YLu3Ni4Sb4 (space group P-43m) was studied in r²SCAN (remark: without LO-TO splitting), where its highest phonon wavenumber at q = 0 (without LO–TO splitting) equals 215 cm⁻¹.